Simulation summary

Calculations on Ni₄GeB (#62) with r2SCAN meta-GGA yield a shear modulus μ of 67 GPa and a Young's modulus E of 182 GPa. With r2SCAN meta-GGA, we obtain for Cs2C2O4 (Pbam) a heat of formation of -1.66 eV atom⁻¹. With r2SCAN meta-GGA, we obtain for the (0001) facet of Zn-Al compound ZnAl₂ (#164) a work function Φ of 4.34 eV. With r2SCAN+rVV10, we obtain for the (171) facet of Pd-Ag-Sn compound Pd₂Ag₄Sn (#65) a work function Φ of 4.60 eV. Calculations on the (102) facet of Li₃Zn₂Be₂Al₃S₁₀ (#4) with r2SCAN meta-GGA yield an ionization energy of 6.39 eV. Calculations on the titanium cobalt silicide TiCoSi (#62) with r2SCAN meta-GGA yield a shear modulus μ of 106 GPa and a Young's modulus E of 267 GPa. Calculations on Tl₂GeO₃ (#62) with r2SCAN meta-GGA yield a magnetic moment of 0.00 μB per atom. With r2SCAN+rVV10, we obtain for YGaSe2 (R-3m) a mean atomic volume of 26.0 Å³/atom. With r2SCAN+rVV10, we obtain for NaCaMgCo₂Ge₂ (#129) a shear modulus μ of 26 GPa and a Young's modulus E of 60 GPa. Calculations on BeB₁₂N₂ (#166) with r2SCAN+rVV10 yield a bulk modulus of 250 GPa. Calculations on the Pt-Be-Zn compound Pt₄BeZn₃ (#123) with r2SCAN meta-GGA yield a mean atomic volume of 13.4 Å³/atom. With DFT (PBEsol), we obtain for the Ba-Pd-Zn compound BaPdZn (#129) a mass density of 6.87 g/cc and a N(E_F) of 0.44 per eV per atom.